Compound	Space group	System	Functional	Result
La$_{2}$HfN$_{2}$S$_{2}$	I4/mmm	-	HSE06+SOC	intrinsic Seebeck coefficient at 900 K -87 μV K⁻¹
CuMgVO4	Cmcm	-	r2SCAN meta-GGA	frequency of the most intense IR-active phonon 820 cm⁻¹; highest infrared intensity among the vibrational modes 1370 km/mol; total intensity of the IR-active modes 4696 km/mol; highest polar LO phonon frequency 903 cm⁻¹
double perovskite Sr$_{2}$ZnUO$_{6}$	-	300 K	r2SCAN meta-GGA	wavenumber below which vibrational modes carry 50% of the heat current 59 cm⁻¹; wavenumber below which vibrational modes carry 90% of the heat current 481 cm⁻¹
Zr$_{3}$NiN	Cmcm	-	r2SCAN meta-GGA	temperature coefficient of resistivity at 300 K 0.38 % per K; electrical resistivity at 77 K 4.5 uOhm cm; resistivity of a 8 nm nanowire along the most favorable of the three axes at 300 K 41 uOhm cm; current-weighted average electron MFP ⟨ℓ⟩ at 300 K 5.8 nm; Drude scattering time τ at 300 K 13 fs; κ$_{e}$ (Wiedemann–Franz, 300 K) 22 W/(m K)